PBEsol gives CoNb<sub>2</sub>Si<sub>2</sub> [#71] an enthalpy of formation of -0.77 eV per atom. r2SCAN gives AsIn<sub>3</sub>PSb [#156] an enthalpy of formation of -0.29 eV per atom. MS1 predicts that Ca<sub>5</sub>Mg [#187] has an enthalpy of formation of 0.04 eV per atom. r²SCAN+D3(BJ) gives HfTaNbC3 [Imm2] (remark: doubtful: it includes the strain energy of another functional's geometry) an enthalpy of formation of -0.89 eV per atom. r²SCAN+D3(BJ) gives S<sub>3</sub>SeTiZr [#8] an enthalpy of formation of -1.64 eV per atom. RPA@r²SCAN predicts that GeHfRu<sub>2</sub> [#123] has an enthalpy of formation of -0.63 eV per atom. r2SCAN gives niobium digermanide [#139] an enthalpy of formation of -0.25 eV per atom. In experiments on NbGe2 (hexagonal, P6222), the formation enthalpy is -87.1 kJ/mol (298 K, derived from disproportionation temperature and thermodynamic data). HSE06 predicts that AuCuPt<sub>4</sub>Sn<sub>2</sub> [#38] has an enthalpy of formation of -0.38 eV per atom. r2SCAN gives CrTiSiC3 [P3m1] an enthalpy of formation of -0.02 eV per atom. rVV10 gives HfPt2S6 [R-3] an enthalpy of formation of -0.81 eV per atom. PBEsol gives Bi<sub>3</sub>PdZr<sub>2</sub> [#115] an enthalpy of formation of -0.39 eV per atom. PBEsol predicts that CsInBr2 [R-3m] has an enthalpy of formation of -1.28 eV per atom.